DFT results

1. Ti2NbCo, (110) film, about 8 Å thick (on the ordered crystal's own axes), with Fe for the outermost Co: BEEF-vdW calculated VBM–CBM gap 0.00 eV